Calculated properties

Q: What does r²SCAN give for the (10-12) surface of Re7MnB16 (space group P-6m2)?
A: The surface energy is 3.61 J/m².

Task: estimate the r²SCAN result for the (2-1-12) surface of ZnGeWO6 (space group P312).
Answer: surface energy 0.54 J/m²

Task: estimate the r2SCAN+rVV10 result for a (010)-oriented Ga₃SeTe₂ surface (space group Cm, #8).
Answer: surface energy 0.72 J/m²

Task: estimate the r2SCAN+rVV10 result for a (013)-oriented O₆Ti₂V surface (space group C2/m, #12).
Answer: surface energy 0.80 J/m²